{"compound": "C28H22N2O18Sm2", "space_group": "P-1", "method": "r2SCAN+rVV10", "remark": "4f levels left out", "gap slope with pressure [meV/GPa]": -7.1, "calculated gap slope with log volume [eV]": 0.19, "calculated least direct gap slope with log volume [eV]": -0.22, "hydrostatic bulk modulus [GPa]": 27.1}
{"compound": "Th2FeB10", "space_group": "Pbam", "method": "r2SCAN", "states at the Fermi level [per eV per atom]": 0.22}